Computed values

1T'-TaTe2 (space group C2/m) by DFT (r2SCAN) → electronic DOS at the Fermi energy normalised by its emptier-side mean 1.00, average density of states on the emptier side 0.42 per eV per atom
HfReSi (space group No. 189) by DFT (PBE) → E_form -0.76 eV per atom